Calculated properties

Within DFT-r2SCAN, the (100) surface plane of BaLaSi2 (space group Cmcm, No. 63) (6.8-Å-thick slab) is found to have a mean nearest-neighbor separation of 2.832 Å, a height difference between the highest and lowest nuclei in the film of 5.374 Å and a smallest interatomic separation of 2.360 Å.
The (100) surface plane of FrNa2AsS4 (space group I-42m, No. 121) (3.6-Å-thick slab) was studied in DFT-HSE06, where its mean nearest-neighbor separation equals 2.490 Å, its height difference between the highest and lowest nuclei in the film equals 2.486 Å and its smallest interatomic separation equals 2.180 Å.
The (110) surface plane of Zr3Ag5 (space group P4/mmm, No. 123) (7.1-Å-thick slab) was studied in DFT-r2SCAN, where its mean nearest-neighbor separation equals 2.870 Å, its height difference between the highest and lowest nuclei in the film equals 4.764 Å and its smallest interatomic separation equals 2.822 Å.
The (100) surface of BaPd2GeAs (space group I4/mmm) (8.8 Å film) was studied in DFT-r2SCAN, where its mean nearest-neighbor separation equals 2.695 Å, its height difference between the highest and lowest nuclei in the film equals 6.796 Å and its smallest interatomic separation equals 2.483 Å.
Within DFT-r2SCAN, the (110) surface plane of CdS (space group P4_2/mnm, No. 136) (12.5-Å-thick slab) is found to have a mean nearest-neighbor separation of 2.443 Å, a height difference between the highest and lowest nuclei in the film of 11.72 Å and a smallest interatomic separation of 2.344 Å.
The (11-20) surface plane of ZnAlAsS (space group R3m, No. 160) (9.8-Å-thick slab) was studied in DFT-HSE06, where its mean nearest-neighbor separation equals 2.330 Å, its height difference between the highest and lowest nuclei in the film equals 8.509 Å and its smallest interatomic separation equals 2.227 Å.
Within DFT-r2SCAN, the (10-10) surface of LuIrSn (space group P-62m) (19.3 Å film) is found to have a mean nearest-neighbor separation of 2.775 Å, a height difference between the highest and lowest nuclei in the film of 17.74 Å and a smallest interatomic separation of 2.677 Å.
The (111) surface plane of L12 ScRh3 (4.5-Å-thick slab) was studied in DFT-r2SCAN, where its mean nearest-neighbor separation equals 2.639 Å, its height difference between the highest and lowest nuclei in the film equals 2.487 Å and its smallest interatomic separation equals 2.611 Å.
Within DFT-r2SCAN, the (100) surface plane of Ta4Ga2C (space group Pbam, No. 55) (3.6-Å-thick slab) is found to have a mean nearest-neighbor separation of 2.221 Å, a height difference between the highest and lowest nuclei in the film of 2.473 Å and a smallest interatomic separation of 2.094 Å.
Within DFT-r2SCAN, the (100) surface plane of LaPtPdGa2 (space group P4/nmm, No. 129) (8.6-Å-thick slab) is found to have a mean nearest-neighbor separation of 2.612 Å, a height difference between the highest and lowest nuclei in the film of 6.973 Å and a smallest interatomic separation of 2.480 Å.
Within DFT-r2SCAN, the (11-20) surface of Zn2STe (space group R3m) (6.1 Å film) is found to have a mean nearest-neighbor separation of 2.362 Å, a height difference between the highest and lowest nuclei in the film of 4.711 Å and a smallest interatomic separation of 2.253 Å.
Within DFT-PBEsol, a (110) slab of Ba3Ga2 (roughly 12 Å in thickness, outermost Ba sites occupied by Ca) is found to have a mean nearest-neighbor separation of 3.013 Å, a thickness excluding van der Waals radii of 9.837 Å and a nearest-neighbour distance from a substitution site to the rest of the slab of 3.101 Å.
Within DFT-PBEsol, a (101) slab of Nb5Al3 (roughly 11 Å in thickness, outermost Nb sites occupied by Hf) is found to have a mean nearest-neighbor separation of 2.657 Å, a thickness excluding van der Waals radii of 10.19 Å and a nearest-neighbour distance from a substitution site to the rest of the slab of 2.765 Å.
Within DFT-r2SCAN, the (110) surface plane of Co4AgAl5 (space group P4/mmm, No. 123) (8.0-Å-thick slab) is found to have a mean nearest-neighbor separation of 2.445 Å, a height difference between the highest and lowest nuclei in the film of 6.182 Å and a smallest interatomic separation of 2.359 Å.
The (110) surface plane of SnPo (space group F-43m, No. 216) (12.7-Å-thick slab) was studied in DFT-r2SCAN, where its mean nearest-neighbor separation equals 3.061 Å, its height difference between the highest and lowest nuclei in the film equals 9.385 Å and its smallest interatomic separation equals 3.018 Å.
The (10-10) surface plane of MgYTl (space group P-62m, No. 189) (6.5-Å-thick slab) was studied in DFT-r2SCAN, where its mean nearest-neighbor separation equals 2.957 Å, its height difference between the highest and lowest nuclei in the film equals 5.039 Å and its smallest interatomic separation equals 2.879 Å.
The (110) surface plane of Nb8Au (space group I4/mmm, No. 139) (20.5-Å-thick slab) was studied in DFT-r2SCAN, where its mean nearest-neighbor separation equals 2.808 Å, its height difference between the highest and lowest nuclei in the film equals 18.33 Å and its smallest interatomic separation equals 2.753 Å.
The (100) surface plane of Pb5Se2Te3 (space group I4/mmm, No. 139) (6.7-Å-thick slab) was studied in DFT-r2SCAN, where its mean nearest-neighbor separation equals 3.004 Å, its height difference between the highest and lowest nuclei in the film equals 4.575 Å and its smallest interatomic separation equals 2.793 Å.
Within DFT-HSE06, the (11-20) surface plane of RaO (space group P6_3/mmc, No. 194) (15.5-Å-thick slab) is found to have a mean nearest-neighbor separation of 2.671 Å, a height difference between the highest and lowest nuclei in the film of 13.90 Å and a smallest interatomic separation of 2.602 Å.
The (110) surface plane of LaTa2Ru3 (space group P4/mmm, No. 123) (8.9-Å-thick slab) was studied in DFT-r2SCAN, where its mean nearest-neighbor separation equals 2.683 Å, its height difference between the highest and lowest nuclei in the film equals 7.979 Å and its smallest interatomic separation equals 2.513 Å.
Within DFT-r2SCAN, the (100) surface of MgZr3N4 (space group I4/mmm) (6.8 Å film) is found to have a mean nearest-neighbor separation of 2.190 Å, a height difference between the highest and lowest nuclei in the film of 4.657 Å and a smallest interatomic separation of 2.138 Å.
Within DFT-PBEsol, the (10-10) surface plane of MnIr3Al2 (space group P-3m1, No. 164) (3.7-Å-thick slab) is found to have a mean nearest-neighbor separation of 2.458 Å, a height difference between the highest and lowest nuclei in the film of 2.573 Å and a smallest interatomic separation of 2.399 Å.
The (111) surface of Hf6In2S (space group Fm-3m) (21.0 Å film) was studied in DFT-r2SCAN, where its mean nearest-neighbor separation equals 2.635 Å, its height difference between the highest and lowest nuclei in the film equals 18.74 Å and its smallest interatomic separation equals 2.433 Å.
The (10-10) surface plane of IrCo4Pt (space group P-3m1, No. 164) (6.8-Å-thick slab) was studied in DFT-PBEsol, where its mean nearest-neighbor separation equals 2.393 Å, its height difference between the highest and lowest nuclei in the film equals 5.413 Å and its smallest interatomic separation equals 2.287 Å.